Simulation summary

Q: What does r2SCAN give for La2MgGa (P4/mmm)?
A: The average Bader volume per La atom is 28.4 Å^3, the average Bader volume per Mg atom is 24.0 Å^3 and the average Bader volume per Ga atom is 34.0 Å^3.

Q: What does r2SCAN+rVV10 give for orthorhombic Ba₂MgAlTe₅ (Cmc2₁)?
A: The average Bader volume per Ba atom is 28.0 Å^3, the average Bader volume per Mg atom is 7.1 Å^3, the average Bader volume per Al atom is 8.7 Å^3 and the average Bader volume per Te atom is 47.2 Å^3.

Q: What does r2SCAN+U+rVV10 give for MnIn2Cl4 (Pbam)?
A: The average Bader volume per Mn atom is 11.3 Å^3, the average Bader volume per In atom is 30.5 Å^3 and the average Bader volume per Cl atom is 27.9 Å^3.

Task: estimate the r2SCAN result for hexagonal Mg₅Ga₂Al (P6₃/mmc).
Answer: average Bader volume per Mg atom 8.5 Å^3, average Bader volume per Ga atom 45.3 Å^3 and average Bader volume per Al atom 34.9 Å^3

Q: What does r2SCAN give for cubic Y₃Pd₂₀P₆ (Fm3̄m)?
A: The average Bader volume per Y atom is 14.2 Å^3, the average Bader volume per Pd atom is 16.8 Å^3 and the average Bader volume per P atom is 12.4 Å^3.

Task: estimate the r2SCAN result for hexagonal Pb₃Cd₃(BO₃)₄ (P6₃/m).
Answer: average Bader volume per Pb atom 25.0 Å^3, average Bader volume per Cd atom 14.5 Å^3, average Bader volume per B atom 1.7 Å^3 and average Bader volume per O atom 14.8 Å^3

Task: estimate the r2SCAN result for AlSnO3 (P-31m).
Answer: average Bader volume per Al atom 3.1 Å^3, average Bader volume per Sn atom 19.3 Å^3 and average Bader volume per O atom 14.8 Å^3

Q: What does r2SCAN give for monoclinic MnAu₆Zn₅ (P2/m)?
A: The average Bader volume per Mn atom is 11.0 Å^3, the average Bader volume per Au atom is 20.2 Å^3 and the average Bader volume per Zn atom is 11.4 Å^3.